{"formula": "amorphous S₀.₆₇As₀.₁₄Sb₀.₁Si₀.₀₉", "xc": "HSE06", "remark": "a learned potential made the glass; the network and its density may be an artifact of the potential", "calculated bandgap energy with band tails omitted [eV]": 2.862}
{"formula": "amorphous Se₀.₇₄Sb₀.₂₁Si₀.₀₅", "xc": "HSE06", "remark": "a learned potential made the glass; the network and its density may be an artifact of the potential", "calculated bandgap energy with band tails omitted [eV]": 2.163}
{"formula": "amorphous S₀.₅₉₆As₀.₁₆Sb₀.₁₃Te₀.₁₁₄", "xc": "r²SCAN+D3", "remark": "a learned potential made the glass; the network and its density may be an artifact of the potential", "calculated bandgap energy with band tails omitted [eV]": 1.644}
{"formula": "amorphous Sb15Ge9Se76", "xc": "HSE06", "remark": "a learned potential made the glass", "calculated bandgap energy with band tails omitted [eV]": 2.192}
{"formula": "amorphous Sb17Ge8Si8Se67", "xc": "HSE06", "remark": "a learned potential made the glass", "calculated bandgap energy with band tails omitted [eV]": 2.296}
{"formula": "amorphous Se₀.₅₇₈Te₀.₁₈₂Sb₀.₁₃As₀.₁₁", "xc": "HSE06", "remark": "a learned potential made the glass; the network and its density may be an artifact of the potential", "calculated bandgap energy with band tails omitted [eV]": 1.765}